Calculated properties

## MgAsPN<sub>4</sub> (space group Cc)
PET-MAD-S 1.6 (machine-learned potential) results
remark: without LO-TO splitting
highest Γ-point phonon frequency: 1086 cm^-1

## MgScCu3Ag (space group R3m)
r2SCAN-L results
mean atomic volume: 15.7 Å^3/atom